Simulation summary

DFT (r2SCAN) gives Y2MgZn2 in Cmmm a calculated energy band gap of 0.0 eV. hybrid DFT (HSE06) predicts that rhombohedral Be2F8KZn in R-3, No. 148 has a calculated energy band gap of 0.1 eV. hybrid DFT (HSE06) gives orthorhombic BiInPd in Cmcm, No. 63 a calculated energy band gap of 0.0 eV. hybrid DFT (HSE06) predicts that monoclinic Ag2CaF8 in C2/c, No. 15 has a calculated energy band gap of 3.5 eV. hybrid DFT (HSE06) gives orthorhombic CeMoO8Zr2 in Cmmm, No. 65 a calculated energy band gap of 1.6 eV. DFT (r2SCAN) gives Tm5Re2O12 in C2/m (remark: 4f levels left out) a calculated energy band gap of 0.1 eV. hybrid DFT (HSE06) gives Li3NbS4 in I-43m a calculated energy band gap of 2.3 eV. hybrid DFT (HSE06) predicts that (NH4)2Mn3(P2O7)2·2H2O in P21/c has a calculated energy band gap of 5.1 eV.